- rhombohedral Nb₃TaLi₄O₁₂ (R3): harmonic phonons in HSE06 (as a correction to r²SCAN's) mean phonon frequency by HSE06 375 cm⁻¹, zero-point energy by HSE06 69.8 meV per atom, lowest phonon among the waves that double the cell (negative if imaginary) by HSE06 61 cm⁻¹, top of the phonon spectrum by HSE06 920 cm⁻¹, root-mean-square displacement of Li along one axis at 0 K by HSE06 0.091 Å, mean force constant of Li by HSE06 45 N/m
- orthorhombic GaNaGeO₄ (Pnma): HSE06 hybrid DFT calculated band gap 4.64 eV
- tetragonal ZnBeGe₂As₄ (I-42m): r2SCAN meta-GGA volume 21.1 Å³/atom
- trigonal Zn₂MgN₂ (P-3m1): HSE06 hybrid DFT calculated least direct gap 1.45 eV